First-principles data

HSE06 on r2SCAN geometries predicts that a Zn atom (bonded to 4 O at 1.93 to 2.27 Å) in In-Ga-Zn oxide (amorphous, 2:1:3 metal atomic ratio) (undefected host, quenched structure no. 6) (remark: such values missed their lab check; a learned potential made the glass) has a quadrupole coupling C_Q of ⁶⁷Zn of 27.0 MHz. LAK on r2SCAN geometries predicts that a Zn atom (bonded to 4 O; 3.52 Å from the defect) at an O vacancy holding two H (charge +2; as one H on metal and a hydroxyl; the missing O was bonded to 1 In and 2 Zn; nearest metals Zn at 1.7 Å, In at 2.1 Å, Zn at 2.5 Å, In at 3.4 Å and In at 3.5 Å) in amorphous ternary oxide containing indium and zinc in a mole ratio of 2 to 1 (remark: such values missed their lab check; a learned potential made the glass; the sign means little, as η is near 1) has a quadrupole coupling C_Q of ⁶⁷Zn of 17.1 MHz. LAK on r2SCAN geometries predicts that a Zn atom (bonded to 4 O; 3.31 Å from the defect) at an O vacancy with one H 2.9 Å away (charge -1; as H on metal; the missing O was bonded to 4 Zn; the metals nearest to the vacant site are Zn at 1.5 Å, Zn at 1.6 Å, Zn at 1.8 Å, Zn at 2.3 Å and Zn at 3.2 Å) in amorphous ternary oxide containing indium and zinc in a mole ratio of 1 to 2 (remark: such values missed their lab check; a learned potential made the glass; it may ionize in a larger cell; metals trap two of the electrons, and in HSE06 such forms are almost never as stable as charge +1) has a quadrupole coupling C_Q of ⁶⁷Zn of 23.4 MHz. HSE06 on r2SCAN geometries predicts that a Zn atom (bonded to 4 O; 2.63 Å from the defect) at interstitial H (charge -1; as a hydroxyl; nearest metals Zn at 2.5 Å, Zn at 2.5 Å, Zn at 2.6 Å, Zn at 2.6 Å and Zn at 2.9 Å) in amorphous ternary oxide containing gallium and zinc in a mole ratio of 1 to 5 (remark: such values missed their lab check; a learned potential made the glass; it may ionize in a larger cell; metals trap two of the electrons, and in HSE06 such forms are almost never as stable as charge +1; includes a lasting rearrangement of the glass) has a quadrupole coupling C_Q of ⁶⁷Zn of 25.3 MHz. r2SCAN meta-GGA gives a Zn atom (bonded to 5 O; 3.55 Å from the defect) at interstitial H (charge -1; as a hydroxyl; nearest metals Zn at 2.4 Å, Zn at 2.4 Å, In at 2.6 Å, Zn at 2.7 Å and In at 2.9 Å) in amorphous ternary oxide containing indium and zinc in a mole ratio of 1 to 5 (remark: such values missed their lab check; a learned potential made the glass; it may ionize in a larger cell; metals trap two of the electrons, and in HSE06 such forms are almost never as stable as charge +1) a quadrupole coupling C_Q of ⁶⁷Zn of -16.1 MHz and a field-gradient asymmetry η of 0.37. HSE06 on r2SCAN geometries gives a Zn atom (bonded to 4 O at 1.91 to 2.00 Å) in In-Ga-Zn oxide (amorphous, 2:1:2 metal atomic ratio) (undefected host, quenched structure no. 7) (remark: such values missed their lab check; a learned potential made the glass) a quadrupole coupling C_Q of ⁶⁷Zn of 10.6 MHz. HSE06 on r2SCAN geometries gives a Zn atom (bonded to 4 O; 3.62 Å from the defect) at interstitial H (charge -1; as a hydroxyl; nearest metals Zn at 2.4 Å, In at 2.6 Å, Ga at 2.6 Å, Ga at 2.6 Å and Zn at 2.7 Å) in In-Ga-Zn oxide (amorphous, 1:3:6 metal atomic ratio) (remark: such values missed their lab check; a learned potential made the glass; metals trap two of the electrons, and in HSE06 such forms are almost never as stable as charge +1) a quadrupole coupling C_Q of ⁶⁷Zn of -30.3 MHz. LAK on r2SCAN geometries gives a Zn atom (neighbours O at 1.88, 1.89 and 1.90 Å; nearest metal Zn at 2.80 Å; 2.51 Å from the defect) at an O vacancy (charge +2; the missing O was bonded to 2 Ga and 1 Zn; nearest metals Zn at 2.5 Å, Ga at 2.9 Å, Ga at 2.9 Å, Zn at 2.9 Å and Ga at 3.1 Å) in amorphous ternary oxide containing gallium and zinc in a mole ratio of 1 to 1 (remark: such values missed their lab check; a learned potential made the glass; includes a lasting rearrangement of the glass) a quadrupole coupling C_Q of ⁶⁷Zn of 52.1 MHz and a field-gradient asymmetry η of 0.33.